First-principles data

Task: estimate the PBEsol+DMFT result for the (100) surface plane of LaMnRuP2 (I-4m2) (6.0 Å film).
Answer: highest long-lived on-site d-electron moment in the paramagnetic (PM) phase 2.585 μB and maximum equal-time d-shell moment 2.949 μB

Q: What does evGW0@PBEsol give for a neutral potassium-on-sodium antisite in KNaS (P4/nmm) (24-atom cell)?
A: The theoretical width of the largest electronic gap close to E_F is 4.342 eV and the theoretical electronic gap between occupied and empty levels is 4.342 eV.